Calculated properties

compound, theory, remark, exchange diffusion barrier with a surface atom [eV]
a single Cu adatom on Mo(110) with Cu in a quarter of its top layer, r²SCAN+rVV10, not checked against measurements; a lower route may have been missed; the added element's arrangement is assumed, 1.027
a single Mo adatom on Co(0001) with Zr in a quarter of its top layer, RPBE, not checked against measurements; functionals disagree on its spin; the added element's arrangement is assumed, 1.387
single Mo adatom on the W_0.75Bi_0.25 top layer of W(110), r²SCAN+rVV10, "not checked against measurements; the search for paths was incomplete; the adatom is metastable, as it's lower once it enters or rearranges the surface; it may sink or react before it hops; a saddle lies slightly off the traced path; the added element's arrangement is assumed", 0.701
a single Rh adatom on Rh(111) with Si in a quarter of its top layer, r²SCAN+rVV10, not checked against measurements; the program warned about an electronic state; the slab's magnetism may be an artefact; the added element's arrangement is assumed, 0.900
single W adatom on the Cu_0.75Al_0.25 top layer of Cu(100), RPBE, "not checked against measurements; the adatom is metastable, as it's lower once it enters or rearranges the surface; probably depends on the cell's size; functionals disagree on its spin; the added element's arrangement is assumed", 0.311
single Ir adatom on Ir(111) with 25% of the surface-layer atoms replaced by Bi, r²SCAN+rVV10, "not checked against measurements; the adatom is metastable, as it's lower once it enters or rearranges the surface; it may sink or react before it hops; the added element's arrangement is assumed", 0.209
individual Ru atom on the (100) surface of Nb, r²SCAN+rVV10, this method missed its lab check on barriers, 1.746